Relaxed structures from a DFT study of the reaction O-H* + TiCl4 → O-TiCl3* + HCl (first ligand exchange) on 4H-SiC(0001), with one OH on each top Si atom

They can include metastable forms, forms that only their symmetry keeps from distorting, and reference structures, such as a clean host or a free molecule. Many lattices were held, and may come from another functional. Learned potentials proposed many of the starting structures, and made any amorphous part.

A slab (48 C, 4 Cl, 24 H, 12 O, 48 Si and 1 Ti atoms), relaxed in r2SCAN+rVV10 with the first 36 atoms held:
137
Lattice="10.6518 0 0 -5.3259 9.2248 0 0 0 30" pbc="T T F"
H 0 0 6
H 5.326 0 6
H 2.663 1.538 6
H 7.989 1.538 6
H 0 3.075 6
H 5.326 3.075 6
H -2.663 4.613 6
H 2.663 4.613 6
H 0 6.15 6
H 5.326 6.15 6
H -2.663 7.688 6
H 2.663 7.688 6
C 0 0 7.098
C 5.326 0 7.098
C 2.663 1.537 7.098
C 7.989 1.537 7.098
C 0 3.075 7.098
C 5.326 3.075 7.098
C -2.663 4.612 7.098
C 2.663 4.612 7.098
C 0 6.15 7.098
C 5.326 6.15 7.098
C -2.663 7.687 7.098
C 2.663 7.687 7.098
Si 3.551 0 7.729
Si 8.877 0 7.729
Si 0.888 1.537 7.729
Si 6.214 1.537 7.729
Si -1.775 3.075 7.729
Si 3.551 3.075 7.729
Si 0.888 4.612 7.729
Si 6.213 4.612 7.729
Si -1.775 6.15 7.729
Si 3.551 6.15 7.729
Si -4.438 7.687 7.729
Si 0.888 7.687 7.729
C 3.551 0.001 9.616
C 8.877 0.001 9.617
C 0.888 1.537 9.616
C 6.215 1.536 9.617
C -1.775 3.075 9.615
C 3.551 3.076 9.616
C 0.887 4.612 9.617
C 6.213 4.611 9.616
C -1.775 6.15 9.616
C 3.55 6.151 9.615
C -4.437 7.687 9.617
C 0.888 7.687 9.616
Si 0.001 -0.001 10.246
Si 2.664 1.539 10.246
Si 7.99 1.539 10.248
Si 0 3.074 10.246
Si 5.327 3.073 10.247
Si -2.663 4.612 10.245
Si 2.663 4.614 10.246
Si 5.325 6.148 10.245
Si 0 6.15 10.247
Si -2.661 7.688 10.245
Si 2.663 7.688 10.246
Si 0 9.224 10.248
C 2.664 1.541 12.13
C 7.992 1.54 12.132
C -0.001 3.071 12.13
C 5.328 3.071 12.13
C -2.663 4.613 12.127
C 2.663 4.617 12.127
C 0 6.15 12.131
C 5.324 6.146 12.128
C -2.661 7.69 12.131
C 2.664 7.691 12.129
C -5.324 9.222 12.131
C 0 9.221 12.132
Si 1.778 0.005 12.757
Si 7.102 0.005 12.766
Si -0.885 1.532 12.769
Si 4.441 1.533 12.77
Si 1.775 3.083 12.762
Si 7.102 3.078 12.769
Si -0.888 4.61 12.762
Si 4.437 4.605 12.766
Si -3.552 6.151 12.757
Si 1.775 6.155 12.767
Si -0.885 7.685 12.772
Si 4.438 7.682 12.763
C 1.775 3.094 14.649
C -0.887 4.602 14.648
C -3.551 6.158 14.646
C 1.784 0.014 14.654
C 7.104 0.013 14.651
C -0.876 1.518 14.67
C 4.44 1.528 14.662
C 7.107 3.084 14.664
C 4.44 4.598 14.654
C 1.776 6.166 14.658
C -0.888 7.679 14.678
C 4.444 7.677 14.656
Si -2.672 7.7 15.23
Si 8 1.546 15.276
Si 2.669 1.567 15.259
Si 0.008 3.067 15.265
Si 5.336 3.062 15.281
Si -2.654 4.625 15.261
Si 2.673 4.631 15.271
Si 0.008 6.129 15.277
Si 5.33 6.13 15.266
Si 2.67 7.706 15.266
Si -5.303 9.201 15.252
Si 0.016 9.221 15.29
O 2.753 1.573 16.898
O 8.164 1.585 16.916
O 5.481 3.021 16.92
O 0.127 3.063 16.903
O -2.499 4.727 16.9
O 2.797 4.662 16.912
O 0.081 6.074 16.925
O 5.484 6.099 16.895
O -2.743 7.789 16.919
O 2.808 7.758 16.903
O -5.166 9.113 16.936
O 0.227 9.187 16.913
H -0.545 5.464 17.347
H 7.346 1.745 17.41
H 2.062 2.031 17.41
H -0.613 2.679 17.399
H 4.673 2.823 17.416
H 7.347 4.862 17.427
H 2.009 4.977 17.38
H 4.69 5.969 17.433
H -2.346 7.025 17.387
H 2.02 8.068 17.377
H 4.625 8.956 17.382
H -0.508 9.169 17.56
Ti -3.819 8.571 18.645
Cl 0.958 1.418 19.444
Cl -1.685 9.164 19.378
Cl -3.161 6.483 19.458
Cl 4.811 7.936 19.51

A slab (48 C, 4 Cl, 24 H, 12 O, 48 Si and 1 Ti atoms), relaxed in r2SCAN+rVV10 with the first 36 atoms held:
137
Lattice="10.6518 0 0 -5.3259 9.2248 0 0 0 30" pbc="T T F"
H 0 0 6
H 5.326 0 6
H 2.663 1.538 6
H 7.989 1.538 6
H 0 3.075 6
H 5.326 3.075 6
H -2.663 4.613 6
H 2.663 4.613 6
H 0 6.15 6
H 5.326 6.15 6
H -2.663 7.688 6
H 2.663 7.688 6
C 0 0 7.098
C 5.326 0 7.098
C 2.663 1.537 7.098
C 7.989 1.537 7.098
C 0 3.075 7.098
C 5.326 3.075 7.098
C -2.663 4.612 7.098
C 2.663 4.612 7.098
C 0 6.15 7.098
C 5.326 6.15 7.098
C -2.663 7.687 7.098
C 2.663 7.687 7.098
Si 3.551 0 7.729
Si 8.877 0 7.729
Si 0.888 1.537 7.729
Si 6.214 1.537 7.729
Si -1.775 3.075 7.729
Si 3.551 3.075 7.729
Si 0.888 4.612 7.729
Si 6.213 4.612 7.729
Si -1.775 6.15 7.729
Si 3.551 6.15 7.729
Si -4.438 7.687 7.729
Si 0.888 7.687 7.729
C 3.552 0 9.617
C 8.877 0 9.617
C 0.889 1.537 9.616
C 6.214 1.536 9.618
C 3.551 3.076 9.615
C 8.875 3.074 9.615
C 0.886 4.613 9.616
C 6.212 4.612 9.616
C -1.775 6.149 9.615
C 3.549 6.151 9.615
C -4.437 7.687 9.616
C 0.888 7.689 9.618
Si 0 0 10.246
Si 2.666 1.539 10.244
Si 7.989 1.537 10.25
Si -0.002 3.074 10.245
Si 5.326 3.073 10.247
Si 2.661 4.614 10.244
Si 7.987 4.611 10.244
Si 0 6.152 10.247
Si 5.324 6.151 10.245
Si -2.66 7.686 10.244
Si 2.663 7.688 10.25
Si 5.326 0 10.252
C 0.001 0 12.129
C 5.327 0 12.14
C 2.667 1.54 12.128
C 7.99 1.537 12.135
C -0.004 3.074 12.127
C 5.327 3.072 12.131
C 2.66 4.614 12.125
C 7.986 4.611 12.125
C 0.001 6.152 12.131
C 5.322 6.151 12.127
C -2.659 7.684 12.127
C 2.664 7.688 12.134
Si 1.779 0 12.747
Si 7.104 0 12.776
Si -0.886 1.535 12.772
Si 4.441 1.538 12.776
Si 1.771 3.078 12.756
Si 7.102 3.074 12.771
Si -0.892 4.615 12.757
Si 4.434 4.61 12.757
Si 7.097 6.147 12.756
Si 1.776 6.151 12.77
Si -0.885 7.686 12.775
Si 4.439 7.69 12.771
C 1.787 0 14.63
C 1.766 3.078 14.645
C -0.896 4.614 14.638
C 4.43 4.611 14.638
C 7.092 6.147 14.645
C 7.104 0 14.665
C -0.883 1.529 14.668
C 4.438 1.541 14.684
C 7.101 3.072 14.665
C 1.776 6.153 14.665
C -0.887 7.684 14.683
C 4.442 7.695 14.667
Si 2.648 1.538 15.229
Si -2.677 7.687 15.229
Si 0.023 -0.001 15.287
Si 5.342 0 15.298
Si 7.998 1.534 15.287
Si -0.012 3.077 15.261
Si 5.327 3.093 15.277
Si -2.662 4.615 15.26
Si 2.664 4.61 15.26
Si 0.001 6.132 15.277
Si 5.314 6.148 15.26
Si 2.672 7.691 15.287
O 5.572 0 16.919
O 2.549 1.436 16.906
O 8.147 1.581 16.92
O 0.024 3.16 16.897
O 5.364 3.155 16.928
O 2.759 4.503 16.909
O -2.566 4.723 16.909
O 0.037 6.07 16.928
O 5.349 6.065 16.896
O 2.82 7.644 16.92
O -2.773 7.789 16.907
O -5.099 9.221 16.914
H 4.899 3.92 17.304
H -0.427 5.305 17.303
H 2.813 2.24 17.385
H -0.613 2.614 17.382
H 7.33 4.365 17.397
H 2.006 4.866 17.397
H 4.712 6.612 17.38
H -2.509 6.984 17.385
H 7.401 1.294 17.468
H 2.079 7.939 17.469
H 4.849 0.003 17.581
Ti -3.862 9.221 18.267
Cl 3.56 0.01 19.296
Cl 0.64 1.663 19.497
Cl 5.988 7.545 19.495
H 8.856 0.05 19.611
Cl 7.583 0.013 19.791

A slab (48 C, 3 Cl, 23 H, 12 O, 48 Si and 1 Ti atoms), relaxed in r2SCAN+rVV10 with the first 36 atoms held:
135
Lattice="10.6518 0 0 -5.3259 9.2248 0 0 0 30" pbc="T T F"
H 0 0 6
H 5.326 0 6
H 2.663 1.538 6
H 7.989 1.538 6
H 0 3.075 6
H 5.326 3.075 6
H -2.663 4.613 6
H 2.663 4.613 6
H 0 6.15 6
H 5.326 6.15 6
H -2.663 7.688 6
H 2.663 7.688 6
C 0 0 7.098
C 5.326 0 7.098
C 2.663 1.537 7.098
C 7.989 1.537 7.098
C 0 3.075 7.098
C 5.326 3.075 7.098
C -2.663 4.612 7.098
C 2.663 4.612 7.098
C 0 6.15 7.098
C 5.326 6.15 7.098
C -2.663 7.687 7.098
C 2.663 7.687 7.098
Si 3.551 0 7.729
Si 8.877 0 7.729
Si 0.888 1.537 7.729
Si 6.214 1.537 7.729
Si -1.775 3.075 7.729
Si 3.551 3.075 7.729
Si 0.888 4.612 7.729
Si 6.213 4.612 7.729
Si -1.775 6.15 7.729
Si 3.551 6.15 7.729
Si -4.438 7.687 7.729
Si 0.888 7.687 7.729
C 3.552 0 9.616
C 8.877 0 9.617
C 0.889 1.538 9.617
C 6.215 1.537 9.618
C 3.552 3.076 9.615
C 8.876 3.075 9.615
C 0.886 4.613 9.616
C 6.212 4.613 9.616
C -1.774 6.149 9.615
C 3.55 6.151 9.615
C -4.437 7.688 9.617
C 0.889 7.689 9.618
Si 0 0 10.247
Si 5.326 0 10.25
Si 2.666 1.54 10.244
Si 7.99 1.537 10.249
Si -0.002 3.074 10.246
Si 5.327 3.074 10.246
Si 2.662 4.614 10.244
Si 7.987 4.612 10.244
Si 0.001 6.152 10.247
Si 5.324 6.152 10.246
Si -2.66 7.686 10.244
Si 2.664 7.688 10.25
C 0.002 0.001 12.131
C 5.326 0.001 12.137
C 2.667 1.541 12.127
C 7.991 1.537 12.134
C -0.003 3.074 12.128
C 5.327 3.073 12.129
C 2.661 4.614 12.124
C 7.986 4.612 12.125
C 0.001 6.153 12.13
C 5.322 6.153 12.128
C -2.659 7.685 12.127
C 2.665 7.688 12.134
Si 1.78 0.001 12.748
Si 7.103 0.001 12.771
Si -0.886 1.535 12.774
Si 4.442 1.539 12.773
Si 1.772 3.078 12.756
Si 7.102 3.075 12.768
Si -0.891 4.615 12.757
Si 4.435 4.611 12.757
Si 7.098 6.149 12.756
Si 1.776 6.151 12.768
Si -0.884 7.687 12.774
Si 4.44 7.692 12.775
C 1.789 0.002 14.629
C 1.767 3.079 14.645
C -0.895 4.614 14.637
C 4.432 4.613 14.637
C 7.092 6.149 14.645
C 7.104 0.001 14.657
C -0.882 1.53 14.674
C 4.441 1.541 14.681
C 7.101 3.074 14.661
C 1.776 6.153 14.662
C -0.886 7.685 14.681
C 4.443 7.698 14.675
Si 2.651 1.539 15.229
Si -2.675 7.688 15.228
Si 0.028 0.002 15.296
Si 5.345 0 15.294
Si 7.997 1.534 15.283
Si -0.01 3.078 15.264
Si 5.328 3.093 15.273
Si -2.662 4.616 15.258
Si 2.665 4.611 15.258
Si 0.002 6.133 15.273
Si 5.315 6.149 15.264
Si 2.67 7.693 15.283
O 0.234 0.002 16.919
O 5.576 0 16.919
O 2.562 1.433 16.904
O 8.108 1.57 16.921
O 5.358 3.149 16.925
O 0.026 3.174 16.899
O 2.765 4.506 16.906
O -2.563 4.721 16.906
O 0.031 6.077 16.925
O 5.353 6.053 16.9
O 2.78 7.657 16.921
O -2.763 7.795 16.904
H 4.902 3.92 17.299
H -0.418 5.301 17.298
H 7.302 1.335 17.403
H 2.843 2.228 17.388
H -0.566 2.6 17.407
H 7.319 4.397 17.395
H 2.003 4.845 17.396
H 4.763 6.629 17.408
H -2.474 7.003 17.387
H 1.977 7.9 17.403
H 4.844 0 17.575
Ti 1.474 0.002 18.277
Cl -1.735 9.222 19.284
Cl 0.716 1.692 19.498
Cl 6.033 7.54 19.499
